1. Sc₄PtGa₁₂ (Im3̄m, No. 229): DFT (r2SCAN) Vzz(Sc) 2.45 ×10²¹ V/m², EFG asymmetry parameter η at the Sc site 0.00, unsigned quadrupole coupling constant (QCC) of Sc 13.0 MHz, Sc NQR frequency ν_NQR (highest line) 2.79 MHz, Vzz(Pt) 0.00 ×10²¹ V/m²
2. C₃H₃InO₆ (indium formate) (P6₃, No. 173): r2SCAN+rVV10 2p orbital population per C atom (occupied states) 1.9, VBM-referenced center of mass of the occupied C 2p partial DOS -5.55 eV, 2p orbital population per O atom (occupied states) 4.7, VBM-referenced center of mass of the occupied O 2p partial DOS -2.89 eV